CH3C(CH2)CH2 on Al/Ru-terminated RuAl(110) / rev-vdW-DF2 / smallest bond length between C of the adsorbate and Ru of the surface: 2.12 Å / smallest bond length between C of the adsorbate and Al of the surface: 2.47 Å / max. C-C bond length (adsorbate): 1.50 Å / internal C-H bond length of the adsorbate: 1.14 Å
Ru(PhEt)(chd) adsorbed on Ru(0001) precovered with 7.5 CO per nm², 1.59 nm² cell, PhEt: ethylbenzene, chd: 1,3-cyclohexadiene / rev-vdW-DF2 / smallest bond length between C of the adsorbate and Ru of the surface: 2.23 Å / max. C-C bond length (adsorbate): 1.54 Å / longest Ru–C bond in the adsorbed species: 2.33 Å